First-principles data

A substitutional W impurity (W_{Si}) in Si (charge 0, spin 1, about Td symmetry, nucleus: W with 4 Si at 2.44 to 2.45 Å, part of the defect and with the most spin) was studied in DD-PBE0 on HSE06 geometries, where its Voronoi spin population of the atom equals 1.504 electrons. Within r²SCAN on HSE06 geometries, a carbon divacancy (V_{C}–V_{C}) in 4H-SiC (4H polytype, charge -1, spin 1/2, on the quasi-cubic site of C and the quasi-cubic site of C, about C1 symmetry, nucleus: C with 4 Si at 1.87 to 1.89 Å, 4.83 Å from the atom with the most spin) is found to have a Voronoi spin population of the atom of 0.042 electrons. A vacancy–P defect pair (V_{N}–P_{Si}) in beta-Si3N4 (charge -3, spin 1/2, on the N site with 3 Si at a mean 1.74 Å, about Cs symmetry, nucleus: Si with 4 N at 1.72 to 1.74 Å, 4.52 Å from the atom with the most spin, mean of 2 alike) was studied in r²SCAN on HSE06 geometries (remark: its atoms moved far from the named sites), where its Voronoi spin population of the atom equals 0.006 electrons. Within DD-PBE0 on HSE06 geometries, a vacancy of O next to a vacancy of O in HfO2 (Pca21) (charge -1, spin 1/2, on the O site with 4 Hf at a mean 2.18 Å and the O site with 4 Hf at a mean 2.18 Å, about C1 symmetry, nucleus: Hf with 6 O at 2.04 to 2.23 Å, 3.84 Å from the atom with the most spin) (remark: this charge is never the stable one; the electron may be partly the host's own) is found to have a Voronoi spin population of the atom of 0.118 electrons. A P–C defect pair (P_{Si}–C_{O}) in alpha-quartz SiO2 (charge +1, spin 1, about C1 symmetry, nucleus: P with 3 O at 1.53 Å and 1 C at 1.71 Å, part of the defect, 1.71 Å from the atom with the most spin) was studied in r²SCAN on HSE06 geometries, where its Voronoi spin population of the atom equals 0.054 electrons.